Sr$_{2}$HfNiO$_{6}$ (No. 123), -2.25% (110) biaxial strain / MS0 / theoretical E$_{g}$ 0.0 eV
K2S3 (Cmc21) / PBEsol / frequency of the lowest Γ-point optical mode (negative values denote imaginary frequencies) 62.32 cm^-1 / direction-averaged optical dielectric constant 4.386 / directionally averaged long-wavelength refractive index 2.094
Ni3CuSn3 (Cm) / r2SCAN / unit-cell parameter a 12.10 angstrom / cell parameter along the b axis 4.071 angstrom / unit-cell parameter c 4.937 angstrom / crystal density 8.668 g/cm^3 / mean NN distance 2.476 angstrom / lattice angle β of the conventional cell 110.1 degrees
Cs$_{2}$Rb$_{2}$Mg$_{4}$Sb$_{3}$As (No. 107), in the Cs$_{2}$K$_{2}$Mg$_{4}$Sb$_{3}$As lattice / PBEsol / directionally averaged hole effective mass (harmonic mean) 0.495 m_0 / arithmetic mean of the Voigt and Reuss shear moduli 13.47 GPa / VRH Young's modulus 33.82 GPa / stiffness matrix element C11 54.88 GPa / stiffness matrix element C12 7.35 GPa
RhPdIn$_{2}$ (No. 123), initial space group P4/mmm, form 2 / PBEsol / stiffness matrix element C13 148.8 GPa / stiffness matrix element C33 166.3 GPa / stiffness matrix element C44 73.26 GPa / relative energy E$_{rel}$ vs. the P4/mmm (form 1) polymorph -3.84 meV/atom / Poisson's ratio (Voigt–Reuss–Hill average) 0.390 / polycrystalline P-wave velocity 4.325 km/s
BaIrRhO$_{6}$ (No. 149), under 2 GPa / PBEsol (remark: doubtful: the average over energy may be far from the value at the Fermi level itself, and can even change the other way) / DOS within ~0.2 eV of E$_{F}$ 0.662 states/eV per atom
PtPdCdIn (Pmmm) / optB86b-vdW / theoretical E$_{g}$ 0.0 eV
InZrCu$_{4}$ (No. 216) / PBEsol / formation energy from the elements -0.2 eV/atom